First-principles data

According to ωB97X-D3(BJ), the transition state of the gas-phase reaction Si(CH3)2(N(CH3)2)2 + Si(OH)(NH2)3 → Si(CH3)2(N(CH3)2)(OSi(NH2)3) + HN(CH3)2 (singlet path; second reactant: a molecular model of a silanol on nitride; surface modeled: silicon nitride) has a H-N distance (forming bond) of 1.06 Å and a H-N Mayer bond order (forming bond) of 0.79.
According to r2SCAN on r2SCAN+rVV10 geometries, a surface Al atom (bonded to 4 O and F, and to O of the adsorbate; 1.9 Å below the adsorbate-free surface's top heavy atom) beside intact adsorbed N2O on amorphous Al2O3 with 7.2 F per nm² (coverage 0.90 per nm²) (remark: one small patch, and a learned potential made the glass; the surface is metastable, as it has a lower form) has a Bader charge of Al (ground state) of 2.52 e and a Bader charge of Al (with the core hole, counting its charge) of 2.98 e.
According to DD-RSH-CAM, Sb on Se's site in monoclinic As2Se3 (P21/c) (on the 4e site with 2 As neighbours at a mean 2.45 Å) (remark: a charge may not be stable; a further charge may be stable; this method missed its lab check) has a highest stable charge of 3 e.
According to LAK, rock salt TaC (relaxed using the r2SCAN functional) has a product ρλ of resistivity and mean free path (constant mean free path) of 6.96 ×10⁻¹⁶ Ω m².
According to LDA on r2SCAN+rVV10 geometries, V_O at the 180° (010) domain wall in orthorhombic Pca2_1 HfO₂ (with the tetragonal pattern kept and the polar layers in register, at -1% biaxial strain across the polar axis, charge +2, defect at (0.25, 0.75, 0.25) of the non-polar parent's cell, 3-fold O site, one defect per 53 Å² of wall, wall moving with oxygen staying in its cation tetrahedron) (remark: not checked against measurements) has a barrier for the same area of wall without the defect of 0.128 eV.
According to DFT (LDA), a 4-layer stack of WSe2 in AbA BaB AbA BaB stacking (sites lettered from the bottom, anions in capitals) (remark: not checked against measurements) has a lattice constant (fixed at the lone layer's) of 3.252 Å, an electrostatic potential step (vacuum above minus below) of 0.0 mV and an out-of-plane 2D polarization (positive upward) of 0.000 pC/m.
According to DFT-r2SCAN, GaN, layered hexagonal, buckling suppressed by constraint, cation-site dopants Mg (16.7%) and Si (16.7%) (zero pressure, one Ga₃₂Mg₈Si₈N₄₈ SQS) (remark: not checked against measurements) has a lattice constant a of 3.309 Å and a lattice constant c of 4.564 Å.
According to scalar-relativistic CCSD(T), an isolated pair of neutral F and Hf atoms (lowest electronic state found, head-on collision, by centre-of-mass energy) (remark: not checked against measurements) has a distance of closest approach (at 300 eV) of 0.689 Å, a distance of closest approach (at 1000 eV) of 0.4899 Å and a distance of closest approach (at 3000 eV) of 0.3352 Å.
At the RPBE on r2SCAN+rVV10 geometries level, one Nb atom on free-standing pristine monolayer 1T-PtSe2 (remark: not checked against measurements; may not be converged) shows a barrier to pass through the sheet from where it lands of 1.03 eV.
At the ωB97M-V//r2SCAN+rVV10 level, the reaction O-[C3H9Si]* + MoO2Cl2 → O-MoO2Cl* + [C3H9Si]Cl at a full inhibitor layer of hexamethyldisilazane (bound by SiMe3(NHSiMe3) + H* → SiC3H9* + SiC3H11N; 2.8 per nm²), less one molecule per cell, on amorphous SiO2 with 4.1 OH per nm² (1.45 nm² cell) (remark: not checked against measurements; one patch of a glass that a learned potential made; the slab has a lower form) shows a transition-state energy (relative to the separated reactants) of 0.82 eV, an activation barrier (from the adsorbed state) of 1.38 eV, a reaction energy (from the separated reactants to the adsorbed products) of -0.49 eV and a reaction energy (from the separated reactants to the separated products) of 0.24 eV.
At the r2SCAN+rVV10 level, a freestanding Hf₀.₅Zr₀.₅O₂ membrane with (011) faces and 8 cation layers, derived from the monoclinic P21/c polymorph (alternating Hf/Zr planes, under -3% in-plane biaxial strain, no adsorbates) (remark: not checked against measurements) shows a spacing between cation layers 1 and 2 (counted from the face with the higher vacuum level) of 1.496 Å, a spacing between cation layers 2 and 3 (counted from the face with the higher vacuum level) of 2.150 Å, a spacing between cation layers 3 and 4 (counted from the face with the higher vacuum level) of 1.634 Å, a spacing between cation layers 4 and 5 (counted from the face with the higher vacuum level) of 2.143 Å, a spacing between cation layers 5 and 6 (counted from the face with the higher vacuum level) of 1.630 Å and a spacing between cation layers 6 and 7 (counted from the face with the higher vacuum level) of 2.145 Å.
At the rev-vdW-DF2 level, Al(CH2CHCH2)(CH3) adsorbed on Al/Rh-terminated RhAl(110) shows a net Bader charge on the adsorbate of 0.37 e, a work function change on adsorption (one adsorbate per 1.01 nm²) of -0.55 eV and a highest harmonic wavenumber of the adsorbate of 3079 cm-1.
According to ωB97M-V//ωB97X-D3(BJ), the gas-phase dissociative electron attachment e⁻ + CH2FBr → CH2Br + F⁻ (remark: not checked against measurements) has a thermochemical threshold energy at 0 K of 1.36 eV.
According to r2SCAN+rVV10//rev-vdW-DF2, CHNH₂* → CHNH* + H* on the Si-terminated CoSi₂(111) surface (remark: the same calculation in rev-vdW-DF2 missed its lab check) has an activation barrier from the adsorbed reactant of 1.04 eV.
According to r2SCAN ΔSCF on r2SCAN+rVV10 geometries, a Hf atom (in C11H13Hf; bonded to 11 C, and to Cl of the surface) of reacted HfCp2Me2 (split into C11H13ClHf (with Cl from the slab, with no bond to the surface) and CH3 (on Si)) on Si(100)-(2×1) with two Cl atoms per dimer, one at each end (adsorption density 0.85 nm⁻²) (remark: its lab check passed, but had no case like this; its calibration, in a metal, may not carry over; other products may be lower; less sure for a transition metal in a compound) has a core-level Hf 4f7/2 binding energy (from the vacuum level of the adsorbate-free surface, calibrated to one measured line) of 20.96 eV.
At the PBE0-D3(BJ)/SMD//B3LYP-D4 with no outer waters and a literature proton hydration energy level, the solution-phase equilibrium [AsO₂(OH)₂]⁻ ⇄ [AsO₃(OH)]²⁻ + H⁺ (solvent: water) (remark: the same calculation in ωB97M-V/SMD missed its lab check; the method's mean absolute error on like measurements is 4.1 log units) shows a pKa at 25 °C of 14.9.
According to CCSD(T)//ωB97X-D3(BJ), the gas-phase dissociation AlMe2(NHMe) → AlMe(NHMe) + CH3 (remark: not checked against measurements) has a bond dissociation energy at 0 K of 3.57 eV.
At the rev-vdW-DF2 level, the decomposition of surface-bound CH₂CH₂CH₂C to surface-bound CHCH₂CH₂C and hydrogen adatom on Ir(211) shows a C-H distance in the transition state (breaking bond) of 1.53 Å, a magnitude of the transition state's imaginary frequency (rigid slab) of 761 cm-1, a net Bader charge on the adsorbate in the transition state of -0.37 e and a zero-point correction to the forward barrier of -0.10 eV.
According to optB88-vdW//rev-vdW-DF2, CH3CH2CH adsorbed on N-terminated ε-TaN(10-11) (remark: the same calculation in rev-vdW-DF2 missed its lab check) has a formation energy (against CH4(g) and H2(g)) of 1.02 eV.
At the r2SCAN+rVV10 level, a Ga DB (As_2O back-bonded) near Al₂O₃/In₀.₅Ga₀.₅As(001) with cation termination (0.5 Å into the In0.5Ga0.5As from interface 2, the lower cation-terminated (001) face of In0.5Ga0.5As against Al2O3, total charge 0, reaction: Ga-H + H2O → Ga-OH + H2) (remark: one path at one site in one model; an end point may not be fully relaxed; more than one step, with one saddle converged; the path dips below its end; the products have a lower arrangement; not checked against measurements) shows a reverse barrier of 0.43 eV.
At the r2SCAN+rVV10 level, the reaction B (adatom) + Ge (top layer) → B (top layer) + Ge (adatom) (incorporation of an adatom) on adsorbate-free Ge(001)-(2×1) (A = 2.56 nm² per surface cell) (remark: not checked against measurements; includes a rearrangement of the surface) shows an incorporation energy (negative if favourable) of -0.82 eV.
At the scalar-relativistic PBE0 level, an isolated pair of neutral Zn and Ir atoms (lowest electronic state found, head-on collision, by centre-of-mass energy) (remark: not checked against measurements; lacks spin-orbit coupling, which matters here) shows a distance of closest approach (at 1 eV) of 1.916 Å, a distance of closest approach (at 3 eV) of 1.798 Å, a distance of closest approach (at 10 eV) of 1.603 Å, a distance of closest approach (at 30 eV) of 1.374 Å and a distance of closest approach (at 100 eV) of 1.110 Å.
At the HSE06 on r2SCAN geometries level, the coherent twin boundary with (111) as the twin plane in cubic InAs (F4̄3m) (rotational twin, 3% out-of-plane tensile strain, constant-stress energetics (work against the stress included)) shows a step in an electron's potential energy across the fault (going towards the cation face) of 0.010 eV.
At the PBEsol ΔSCF on r2SCAN geometries level, a complex of a N-on-O substitution and H in an interstitial position in monoclinic InGaZnO₄ (P2/m) (Ga and Zn ordered in rows, charge 0, on the O site with 2 Ga at 1.90 Å and 2 Zn at 1.99 to 2.34 Å, atom: Zn with 4 O at 1.95 to 2.29 Å and 1 N at 2.01 Å, 2.0 Å from the defect) (remark: such values missed their lab check, which had only other elements) shows a core-level Zn 2p binding-energy shift (relative to the perfect crystal) of -0.08 eV.
At the r2SCAN+rVV10 level, 1-hexene adsorbed on pristine Ru(0001) (A = 1.01 nm² per cell) shows a change in the cell's dipole moment on adsorption (positive if its positive end points outward) of 0.59 e Å, a change in work function on adsorption of -1.08 eV, a zero-point correction to the adsorption energy of -0.10 eV and a harmonic entropy of adsorption (250 °C, 1 bar) of -213 J/(mol K).
At the r2SCAN-D4//ωB97X-D3(BJ) level, the dissociation of H₂CN into HCN and H in the gas phase (parent molecule: methaniminyl radical) (remark: not checked against measurements) shows a bond dissociation energy at 0 K of 1.38 eV.
According to DFT-r2SCAN, Hᵢ diffusion in 3C-SiC (F4̄3m) (path: the lowest for long-range travel, charge +1) (remark: not checked against measurements) has a migration barrier at a hydrostatic volume change of -1.5% of 0.532 eV, a migration barrier at a hydrostatic volume change of +1.5% of 0.568 eV, a migration barrier at -2% biaxial strain in the (001) plane in the most favourable orientation of 0.458 eV, a migration barrier at -1% strain under uniaxial stress along [110] in the most favourable orientation of 0.504 eV and a migration barrier at +1% strain under uniaxial stress along [110] in the most favourable orientation of 0.575 eV.
According to RPBE + harmonic transition-state theory on rescaled r2SCAN geometries and vibrations, Nᵢ diffusion in cubic Pd (Fm3̄m) (P_N₂ = 1 bar, hypothetical dilute solution with compound formation suppressed) (remark: the same calculation in r2SCAN missed its lab check on diffusivities; run without spin, though r2SCAN would give the crystal moments) has a log10 of the permeability in atoms/(m s) (100 °C) of -16.2, a log10 of the permeability in atoms/(m s) (400 °C) of -0.9 and a log10 of the permeability in atoms/(m s) (800 °C) of 6.3.
According to RPBE ΔSCF on r2SCAN+rVV10 geometries, an F atom (bonded to Si of the surface) of reacted BF3 (split into BF2 (on Si) and F (on Si)) on clean NiSi(010) (Pnma setting, b the shortest axis) (adsorption density 0.89 nm⁻²) (remark: not checked against measurements; the thin slab distorts; the surface is metastable, as it has a lower form; other products may be lower) has a core-level F 1s binding-energy shift (relative to F bonded to B in gaseous BF3, after adding the adsorbate-free surface's work function) of -5.10 eV.
According to RPBE//rev-vdW-DF2, the reaction CCHCO* → CHC* + CO* on Rh(111) has an activation barrier from the adsorbed reactant of 0.41 eV.
According to rev-vdW-DF2 on r2SCAN+rVV10 geometries, one H2O molecule in amorphous silicon nitride with 20 at.% incorporated H (SiN:H, simulated as Si₄₄N₆₂H₂₆) (bottleneck of the migration path in one cell (ring of 9 Si, 9 N), centred 1.7 Å from the nearest unperturbed host atom, with a shortest contact of 1.36 Å between H and H) (remark: not checked against measurements; the glass is a bond-switching model; for the intact gas, which may also react with the glass) has a barrier to permeation (highest point of the easiest path through the glass, relative to the free gas) of 0.50 eV and a barrier to diffusion (highest point of the easiest path through the glass, relative to the lowest site) of 1.15 eV.
According to r2SCAN+rVV10, a 4-atom Cu cluster on bare NiAl(110) (unreacted with the surface) (remark: this method missed its lab check) has an energy of the heaped or upright form less the flat-lying form of 0.64 eV.